[rev-vdW-DF2] solid W(iPr-amd)(C5Me5)(CO)2, molecular crystal, space group P212121, 4 formula units per primitive cell: mean W–C bond distance = 2.252 angstrom, mean W–N bond distance = 2.182 angstrom, smallest intermolecular O–H separation = 2.46 angstrom, smallest intermolecular C–H separation = 2.74 angstrom, smallest intermolecular H–H separation = 2.25 angstrom